First-principles data

At the rev-vdW-DF2 level, SiClN(C(CH₃)(NCH(CH₃)₂))(CH(CH₃)₂) adsorbed on the Si termination of NiSi₂(111) shows a shortest bond from adsorbate N to surface Si of 1.94 Å, a shortest bond from adsorbate Si to surface Ni of 2.24 Å, a shortest bond from adsorbate Si to surface Si of 2.28 Å, a longest C-C bond length within the adsorbate of 1.53 Å, a longest C-N bond length within the adsorbate of 1.50 Å and a N-Si bond length within the adsorbate of 1.82 Å.